Calculated properties

According to HSE06, a neutral Ca vacancy defect in AgPd3Ca2Sb4 in P-4m2, No. 115 (30-atom supercell) has a DOS within ~0.4 eV of EF of 0.376 states/eV per atom. According to r2SCAN+SOC, AuPt3 in R-3m, No. 166 has a DOS within ~0.4 eV of EF of 1.028 states/eV per atom. At the PBEsol level, Mo3As in Pm-3n, No. 223 shows a DOS within ~0.4 eV of EF of 0.661 states/eV per atom, a Voigt–Reuss–Hill shear modulus of 97.70 GPa, an E_Hill of 259.6 GPa, an elastic stiffness constant C11 of 403.6 GPa, an elastic stiffness constant C12 of 177.2 GPa and an elastic stiffness constant C44 of 88.57 GPa. According to r²SCAN, Au substituting for Pt (6-fold site) in La3Pt4Ga4 in C2/m (1 in 12) has a DOS within ~0.4 eV of EF of 0.477 states/eV per atom. At the r2SCAN+SOC level, a neutral Se vacancy (site 3 of 3) in La8Ge3Se5 in R-3m (32-atom cell) shows a DOS within ~0.4 eV of EF of 0.395 states/eV per atom. According to PBEsol, Ni replacing Pd (10-fold site) in SnPdSc in P-62c, No. 190 (site fraction 1/12) has a DOS within ~0.4 eV of EF of 0.405 states/eV per atom. At the MS-PBEl level, UK2Br6 in Fm-3m, No. 225 (remark: doubtful) shows a DOS within ~0.4 eV of EF of 0.471 states/eV per atom and a DOS spin polarization near EF of 100 %. At the r2SCAN+SOC level, a neutral Al vacancy defect in Al2Ta5TiC4 in P-3m1, No. 164 (48-atom supercell) shows a DOS within ~0.4 eV of EF of 0.312 states/eV per atom. At the vdW-DF2 level, Pt replacing Pd (4-fold site) in AgPd3La2P4 in C222, No. 21 (site fraction 1/9) shows a DOS within ~0.4 eV of EF of 0.426 states/eV per atom. According to r²SCAN, Zn replacing Co (4-fold site) in Co7Ti4Ge6 in Im-3m, No. 229 (site fraction 1/14) has a DOS within ~0.4 eV of EF of 0.691 states/eV per atom. According to HSE06, Sb replacing Ti in NiAs-type titanium monoselenide (site fraction 1/18) has a DOS within ~0.4 eV of EF of 0.442 states/eV per atom. According to r²SCAN, Br replacing Te (6-fold site) in Nb3Te4 in P6_3/m, No. 176 (site fraction 1/16) has a DOS within ~0.4 eV of EF of 0.387 states/eV per atom.